HSE predicts that rhombohedral ordered Hg0.5Cd0.5CO3 in R-3, rhombohedral has a calculated bandgap energy of 3.35 eV. HSE gives Ge2Te3 in R-3 a calculated bandgap energy of 1.28 eV. HSE predicts that rhombohedral SnPb3Ge4Te8 in R3m, rhombohedral has a calculated bandgap energy of 0.72 eV. HSE predicts that wurtzite-derived Mg2SbN3 has a calculated bandgap energy of 2.70 eV.